{"compound": "Ta6Au5C4", "space_group": "P-3m1", "method": "r²SCAN", "bulk modulus B0 [GPa]": 213}
{"compound": "L12 Fe3Ga", "space_group": "Pm-3m", "method": "r²SCAN", "bulk modulus B0 [GPa]": 173}
{"compound": "Na2(BH4)Cl", "space_group": "P4/nbm", "method": "r²SCAN+rVV10", "bulk modulus B0 [GPa]": 27}
{"compound": "Si7N8", "space_group": "Imm2", "method": "r²SCAN", "bulk modulus B0 [GPa]": 179}
{"compound": "Y5Rh2Te2", "space_group": "Cmce", "method": "r²SCAN+rVV10", "bulk modulus B0 [GPa]": 70}
{"compound": "Ir2TaO6", "space_group": "P4_2/mnm", "method": "r²SCAN", "bulk modulus B0 [GPa]": 281}
{"compound": "HgBeTe2", "space_group": "P4_2/m", "method": "r²SCAN+rVV10", "bulk modulus B0 [GPa]": 12}
{"compound": "Ni7PdGa16S32", "space_group": "C2/m", "method": "r²SCAN+rVV10", "bulk modulus B0 [GPa]": 46}